Formula  Case  Theory  Remark  Result
the reaction C2H4* → 2 CH2* on Al/Ru-terminated RuAl(110)  -  optB88-vdW//rev-vdW-DF2  not checked against measurements  reaction energy (each species adsorbed separately) 0.33 eV
Al(CH<sub>2</sub>CHCH<sub>2</sub>)(CH<sub>3</sub>)<sub>2</sub>* dissociation to Al(CH<sub>3</sub>)<sub>2</sub>* + CH<sub>2</sub>CHCH<sub>2</sub>* on NiAl(100)-Al  -  rev-vdW-DF2  this method puts whole depositions too far uphill  reaction energy (each species adsorbed separately) -0.59 eV
reaction Mo(CH3C(O)CC(CH3)O)(acac)* → Mo(acac)* + CH3C(O)CC(CH3)O* on Mo(110) precovered with 11.4 O per nm²  1.75 nm² cell, acac: acetylacetonate  r²SCAN+rVV10//rev-vdW-DF2  this method puts whole depositions too far uphill; the layer rearranges into a higher form than its reference, and a lower one may exist; an adsorbed state may be short-lived; the layer has a lower arrangement that the search missed  reaction energy (each species adsorbed separately) -1.60 eV
surface reaction CH<sub>3</sub>C(O)<sub>2</sub>CHC(O)O_ads → CH<sub>3</sub>C(O)<sub>2</sub>CC(O)O_ads + H_ads on single-crystal Rh(100)  -  rev-vdW-DF2  not checked against measurements  reaction energy (each species adsorbed separately) 0.12 eV
the reaction Si3H8* → SiH3SiH2* + SiH3* on Si-terminated tetragonal MoSi2(112) precovered with 3.6 (Cp) per nm²  1.65 nm² cell  r²SCAN+rVV10//rev-vdW-DF2  not checked against measurements; the layer rearranges into a higher form than its reference, and a lower one may exist; the search may have missed a lower arrangement of the layer  reaction energy (each species adsorbed separately) -0.08 eV
amorphous InGaZnO<sub>4</sub> surface with an OH density of 6.9 nm⁻²  reaction O-H* + O-ZnEt* → (O)2Zn* + C2H6 (later ligand exchange; following O-H* + ZnEt2 → O-ZnEt* + C2H6; the grafted Zn is bonded to two O of the surface), 1.16 nm² cell  HSE06-D3(BJ)//r²SCAN+rVV10  not checked against measurements; one patch of a glass that a learned potential made  reaction energy (to the separated products, at the best site found) 0.64 eV
surface reaction CHCHCO_ads → CHCHC_ads + O_ads on single-crystal Ir(100)  -  optB88-vdW//rev-vdW-DF2  not checked against measurements  reaction energy (each species adsorbed separately) 0.09 eV
the reaction HN(CH3)2* → N(CH3)2* + H* on Al-terminated Ni2Al3(10-11)  -  rev-vdW-DF2  not checked against measurements  reaction energy (each species adsorbed separately) -0.65 eV
the reaction CH2CHC* + O* → CHCHC* + OH* on Pt(111)  -  rev-vdW-DF2  not checked against measurements  reaction energy (each species adsorbed separately) 0.40 eV
reaction CO* → C* + O* on Al/Co-terminated CoAl(110) precovered with 6.6 O per nm²  0.91 nm² cell  RPBE//rev-vdW-DF2  not checked against measurements; the program warned about an electronic state  reaction energy (each species adsorbed separately) 0.39 eV
reaction Al(C2H5)(acac)* → Al(acac)* + C2H5* on Al/Cu-terminated η2-CuAl(001) (axes b < c < a)  acac: acetylacetonate  optB88-vdW//rev-vdW-DF2  this method puts whole depositions too far uphill  reaction energy (each species adsorbed separately) 0.47 eV
reaction Zr(C2H5)CpCl2* → ZrCpCl2* + C2H5* on Al-terminated D023-ZrAl3(110)  -  optB88-vdW//rev-vdW-DF2  this method puts whole depositions too far uphill; a bond is so stretched that an adsorbate may be little more than its pieces  reaction energy (each species adsorbed separately) -0.52 eV
reaction CO* → C* + O* on Ni-terminated δ-Ni2Si(100) (axes b < a < c) precovered with 5.7 CO per nm²  1.05 nm² cell  rev-vdW-DF2  not checked against measurements  reaction energy (each species adsorbed separately) 1.47 eV
reaction Hf(NH2)Cp2Cl2* → HfCp2(NH)Cl2* + H* on Hf/N-terminated HfN(100)  -  r²SCAN+rVV10//rev-vdW-DF2  this method puts whole depositions too far uphill; an adsorbate's ring lies on the surface, and has nearly left its metal  reaction energy (each species adsorbed separately) 0.07 eV
amorphous hydrogenated silicon carbide (a-SiC:H) containing 42 at.% hydrogen (Si<sub>40</sub>C<sub>44</sub>H<sub>60</sub> model)  reaction Si-Si + H2S → Si-SH + H-Si of one molecule with one Si-Si bond, at one 2.39 Å bond picked as typical, with the attacked Si bonded to 1 H, 2 C and 1 Si, and the leaving Si to 2 C and 2 Si at angles of 95°, 115° and 130° to the bond  rev-vdW-DF2 on r²SCAN+rVV10 geometries  the same calculation in r2SCAN+rVV10 missed its lab check on reaction energies; the glass is a bond-switching model  reaction energy (from the free gas and the empty glass, negative if favourable) 1.31 eV
SiH<sub>3</sub>CH<sub>3</sub>(a) → CH<sub>3</sub>(a) + SiH<sub>3</sub>(a) on Si-terminated TaSi<sub>2</sub>(10-12) with 3.9 adsorbed N(CH<sub>3</sub>)<sub>2</sub> per nm²  1.53 nm² cell  r²SCAN+rVV10//rev-vdW-DF2  not checked against measurements; an adsorbed state may be short-lived; the surface itself rearranges; the layer rearranges into a higher form than its reference, and a lower one may exist  reaction energy (each species adsorbed separately) -0.16 eV
a-LaAlO<sub>3</sub>  reaction Al-O + HF → Al-F + H-O of one molecule with one Al-O bond, lowest found in a search over such bonds  r²SCAN on r²SCAN+rVV10 geometries  the same calculation in r2SCAN+rVV10 missed its lab check on reaction energies; a learned potential made the glass; the search is unsure in glasses with a metal; the attacked bond doesn't fully break  reaction energy (from the free gas and the empty glass, negative if favourable) -1.99 eV
Ge(100)-(2×1), with one H on each dimer atom  etch step (*Ge)2GeBr2 + Br2(g) → (*Ge)GeBr3 + *GeBr (Br2 breaking the Ge-Ge back bond; once the site has reacted with 1 HBr), 1.28 nm² cell  RPBE//r²SCAN+rVV10  not checked against measurements  reaction energy (from the separated reactants to the product) -0.38 eV; reaction energy (from the separated reactants to the product, at the best site found) -0.43 eV
elementary step SiF<sub>3</sub>I* → SiF<sub>3</sub>* + I* at the Co/Si-terminated (110) surface of CoSi<sub>2</sub>  -  optB88-vdW//rev-vdW-DF2  not checked against measurements  reaction energy (each species adsorbed separately) -1.10 eV
hydroxylated (0001) surface of α-Al<sub>2</sub>O<sub>3</sub> with a bridging OH density of 15.3 nm⁻²  reaction O-SiMe3* + WF6 → O-WF5* + SiMe3F (inhibitor's displacement; following O-H* + SiMe3(NMe2) → O-SiMe3* + HNMe2; the grafted Si is bonded to one O of the surface), 1.37 nm² cell  ωB97M-V//r²SCAN+rVV10  not checked against measurements  reaction energy (from the separated reactants to the separated products, at the best site found) -0.99 eV
the reaction [CH3][N]1[Si]2[N]([CH3])[C]12[CH3]* → cyclo[C(CH3)N(CH3)SiN(CH3)]* on Co(0001)  -  r²SCAN+rVV10//rev-vdW-DF2  not checked against measurements  reaction energy (each species adsorbed separately) 0.41 eV
AlCl3* → AlCl2* + Cl* step on a θ-CuAl2(101) slab with mixed Al/Cu termination  -  optB88-vdW//rev-vdW-DF2  this method puts whole depositions too far uphill  reaction energy (each species adsorbed separately) 0.06 eV
hydroxylated m-HfO<sub>2</sub>(-111) with 2.3 terminal and 2.3 bridging OH per nm²  reaction O-H* + O-GaMe2* → (O)2GaMe* + CH4 (later ligand exchange; following O-H* + GaMe3 → O-GaMe2* + CH4; the grafted Ga is bonded to one O and one OH of the surface), 1.31 nm² cell  RPBE//r²SCAN+rVV10  not checked against measurements  reaction energy (to the separated products) 0.01 eV; reaction energy (to the adsorbed products, before desorption) 0.14 eV; desorption energy of the gaseous product -0.13 eV
H<sub>2</sub>O* → OH* + H* on Ru(0001) precovered with 9.8 CO/nm²  1.02 nm² cell  optB88-vdW//rev-vdW-DF2  not checked against measurements  reaction energy (each species adsorbed separately) 0.02 eV